DFT (r2SCAN) predicts that S solute atom at an Os lattice site near the I2 SF on (0001) of Os (P6<sub>3</sub>/mmc, No. 194) has a Bader charge of S at the site nearest the fault plane of -0.43 e, a nearest-neighbour distance of S at the site closest to the fault plane of 2.335 angstrom, a Q<sub>Bader</sub>(S), far from the fault of -0.41 e, a nearest-neighbor distance of S far from the fault of 2.307 angstrom and a V<sub>rel</sub> (far from the fault) of 2.5 Å³.